DFT results

Crystal  Symmetry  Case  Theory  Remark  Result
reaction C6H6* → cyclo[CCHCHCHCHCH]* + H* on Si-terminated C49-TiSi2(021) (axes a < c < b)  -  -  harmonic transition-state theory on RPBE//rev-vdW-DF2  the reactant is unbound in this method, so this means little  decadic logarithm of the forward rate coefficient in s⁻¹ at 200 °C -1.9; decadic logarithm of the forward rate coefficient in s⁻¹ at 300 °C 0.6; decadic logarithm of the forward rate coefficient in s⁻¹ at 400 °C 2.3
diffusion of the O vacancy along the (01-12) twin boundary in corundum Al2O3  -  charge +2  HSE06 hybrid DFT  not checked against measurements; no finite-size charge correction  energy barrier to migration along [2-1-10] 1.21 eV; energy barrier to migration along [01-1-1] 1.10 eV; lowest activation energy for migration along the boundary minus that in the bulk -0.77 eV
B2 RuAl  -  ruthenium vacancy  r2SCAN meta-GGA  not checked against measurements  diagonal component of the isotropic elastic dipole tensor, P11 = P22 = P33 (positive for lattice expansion) -2.0 eV
am-InGaZnO4  -  Zn atom (bonded to 5 O; to 4 O without the defect; 2.22 Å from the defect) at interstitial H (charge +1; as a hydroxyl; nearest metals Zn at 2.2 Å, Zn at 2.4 Å, In at 2.5 Å, Ga at 2.7 Å and Ga at 2.8 Å)  r2SCAN meta-GGA  not checked against measurements; a learned potential made the glass; without the cell's charged background, about 0.2 eV higher per unit of positive charge; with the core hole its sign may differ  initial-state Zn 1s core-level binding energy shift relative to the Zn average in the defect-free film 0.55 eV; Zn 1s BE shift (initial state only, same atom, defective minus pristine) 0.10 eV
amorphous oxide with a metal composition of In:Ga:Zn = 3:2:1  -  O atom (bonded to 3 Ga; 2.39 Å from the defect) at an O vacancy holding one H (charge -1; as H on metal; the missing O was bonded to 2 In and 2 Ga; nearest metals In at 2.0 Å, In at 2.3 Å, Ga at 2.3 Å, Ga at 2.3 Å and In at 2.9 Å)  HSE06 on r2SCAN geometries  such values missed their lab check; a learned potential made the glass; it may ionize in a larger cell; metals trap two of the electrons, and in HSE06 such forms are almost never as stable as charge +1  nuclear quadrupole coupling constant C_Q of ¹⁷O 5.51 MHz
gas-phase reaction NiCl2(NHMe2) → NiCl2 + HNMe2  -  -  PBE0-D3(BJ)  -  d(Ni-N) to the leaving ligand in the reactant 2.024 Å; summed Wiberg-Mayer bond order to the departing ligand 0.34; relaxed force constant of the bond that breaks 135 N/m; sum of Bader atomic charges over the leaving ligand in the reactant 0.18 e; electronic dissociation energy to unrelaxed fragments 162 kJ/mol
non-crystalline SiO2 with 4.1 surface OH groups per square nanometer  -  reaction Ru(tmm)(CO)3 → Ru(tmm)(CO)2* + CO (Ru(tmm)(CO)3 = tricarbonyl(trimethylenemethane)ruthenium) at a full inhibitor layer of trimethoxy(phenyl)silane (bound by SiPh(OMe)3 + H* → SiC8H11O2* + CH4O; 2.1 per nm²), less one molecule per cell,, 1.45 nm² cell  r2SCAN+rVV10  not checked against measurements; one patch of a glass that a learned potential made; the reference layer relaxed to a lower form; the slab has a lower form  E(adsorbed products) − E(separated reactants) 0.67 eV; reaction energy including product desorption, relative to the separated reactants 0.81 eV
the reaction CH2CHCHCHO* → CH2CHCHCO* + H* on Ir(211)  -  -  RPBE//rev-vdW-DF2  not checked against measurements  ΔE_rxn (species adsorbed separately) -0.09 eV
clean Rh(111) surface  -  surface Rh atom (bonded to 9 Rh, and to C and Al of the adsorbate; 0.2 Å above the adsorbate-free surface's top heavy atom; one of 2 alike) beside intact adsorbed AlHMe2, coverage 1.01 per nm²  r2SCAN ΔSCF on r2SCAN+rVV10 geometries  its lab check passed, but had no case like this; at best metastable, as a reacted form is lower  rhodium 3d5/2 electron binding energy below the Fermi level after calibration against a single experimental peak 307.21 eV; ΔEB(Rh 3d5/2) relative to the substrate line -0.01 eV; initial-state contribution to the substrate-referenced rhodium 3d5/2 binding-energy shift -0.30 eV; screening component of the substrate-referenced rhodium 3d5/2 binding-energy shift 0.29 eV
gaseous iPrNH2  -  name: isopropylamine  binary-encounter-Bethe (BEB) theory on Hartree-Fock orbitals with an ωB97M-V threshold  not checked against measurements  energy of the electron-impact ionisation cross-section maximum 77 eV
surface decomposition of HCO* to CO* + H* on the Si termination of tetragonal-phase MoSi2(112)  -  -  r2SCAN+rVV10//rev-vdW-DF2  the same calculation in rev-vdW-DF2 missed its lab check  forward activation barrier from the adsorbed reactant 1.26 eV
the gas-phase dissociation SiMe3(CH2Ph)⁺ → SiMe3 + CH2Ph⁺  -  -  ωB97M-V//ωB97X-D3(BJ)  not checked against measurements  ΔE of dissociation at 0 K 2.79 eV
NbC(211) surface  Fm-3m, #225  15.6 Å slab, relaxed in the 1×1 cell, a cut that shares one atomic plane's atoms between the two sides, with C outermost on one side and Nb on the other, on the side cut with C outermost, for the outermost C atom  r2SCAN meta-GGA  may depend on the slab's thickness; r2SCAN probably overstates the clean faces' magnetism  outward relaxation relative to the bulk-terminated position -0.36 Å; lateral atomic relaxation from the bulk-truncated position 1.91 Å; Bader effective charge Q -0.89 e; minimum C-C distance 1.327 Å
benzotriazole adsorbed on amorphous HfO2 with 6.7 OH per nm²  -  coverage 0.84 per nm², intact  r2SCAN+rVV10  one small patch, and a learned potential made the glass  closest bonding distance of adsorbate N to surface Hf 2.59 Å; d_min(H···O) for N-H···O hydrogen bonds donated by the adsorbate 1.62 Å; largest N-H bond length change, adsorbed minus free molecule 0.054 Å; largest change in d(N–N) from the free to the adsorbed molecule -0.028 Å
H2O on clean Si(111)-(2×2) with adatoms and rest atoms  -  coverage 0.65 per nm², intact  HSE06-D3//r2SCAN+rVV10  the same calculation in r2SCAN+rVV10 missed its lab check  energy of adsorption, negative when adsorption is favorable -0.37 eV
amorphous Si3N4 with surface densities of 4.3 NH2 and 4.3 NH per nm²  -  diethyl sulfide adsorbed, 1.16 nm² cell  transition-state theory on ωB97M-V//r2SCAN+rVV10  not checked against measurements; one patch of a glass that a learned potential made; the slab has a lower form  Arrhenius activation energy of molecular desorption at 250 °C 0.60 eV; common logarithm of k_des in s⁻¹ for the molecularly adsorbed species leaving intact at 150 °C 9.1; common logarithm of k_des in s⁻¹ for the molecularly adsorbed species leaving intact at 250 °C 10.5; common logarithm of k_des in s⁻¹ for the molecularly adsorbed species leaving intact at 350 °C 11.4; common logarithm of k_des in s⁻¹ for the molecularly adsorbed species leaving intact at 450 °C 12.0
CuAl  C2/m, #12  nickel at the copper position, the 2a Cu site, cell with β = 125°  r2SCAN meta-GGA  not checked against measurements  relative formation energy of Ni (most stable site = 0) under extreme Cu-rich conditions, at which a native defect forms at no energy cost 0.16 eV; relative formation energy of Ni (most stable site = 0) under extreme Al-rich conditions, at which a native defect forms at no energy cost 0.16 eV; E_f − E_f,min for Ni sites at mid-range chemical potentials 0.16 eV
ligand-exchange equilibrium [In(H2O)6]³⁺ + CO3²⁻ ⇄ [In(HCO3)(OH)(H2O)4]⁺ + H2O in aqueous medium  -  ligand, in any protonation state: carbonate  ωB97M-V/C-PCM//B3LYP-D4 with no outer waters  the same calculation in ωB97M-V/SMD missed its lab check  log₁₀ K_bind (25 °C) 48.1
gas-phase reaction CrO2(OH)2 → CrO2(OH) + OH  -  -  PBE0-D3(BJ)  not checked against measurements  enthalpy of bond dissociation at 298 K 321.5 kJ/mol; reaction entropy at a temperature of 298 K and a pressure of 1 bar 175 J/(mol K)
single Ni atom on freestanding pristine monolayer 1H-TaS2  -  at the transition state for passing through  rev-vdW-DF2  -  E_def(sheet) 2.38 eV
wurtzite AlN with Sc on 8.33% of the cation sites  -  (0001) film at -1% biaxial strain, one quasi-random Al44Sc4N48 cell, single domain  r2SCAN+rVV10  -  e33^clamped-ion -0.52 C/m²; relaxed-ion minus clamped-ion piezoelectric constant e33 2.04 C/m²; elastic constant C33 without internal-strain relaxation 462 GPa
the reaction CHCHCHCHCCHC* → CHCCHCHCCHC* + H* on Ru(10-11)  -  -  rev-vdW-DF2  not checked against measurements  ΔE_rxn (species adsorbed separately) -0.41 eV
gas-phase dissociative ionization e⁻ + B(tBu)Cl2 → B(tBu)Cl + Cl⁺ + 2 e⁻  -  -  r2SCAN-D4//ωB97X-D3(BJ)  not checked against measurements  reaction threshold energy from thermochemistry at 0 K 18.11 eV
clean W(110) surface  -  benzenethiol adsorbed, 1.13 nm² cell  transition-state theory on r2SCAN+rVV10  -  Arrhenius activation energy of molecular desorption at 250 °C 3.96 eV; log10 of the attempt frequency for molecular desorption in s⁻¹ at 250 °C 20.1; common logarithm of k_des in s⁻¹ for the molecularly adsorbed species leaving intact at 150 °C -27.1; common logarithm of k_des in s⁻¹ for the molecularly adsorbed species leaving intact at 250 °C -18.0; common logarithm of k_des in s⁻¹ for the molecularly adsorbed species leaving intact at 350 °C -11.9; common logarithm of k_des in s⁻¹ for the molecularly adsorbed species leaving intact at 450 °C -7.6